Q: What does SCAN give for InAl₄As₄Sb [R3m, No. 160] (-0.5% biaxial strain in the (0001) plane)?
A: The reciprocal of the direction-averaged inverse hole effective mass is 0.253 m₀.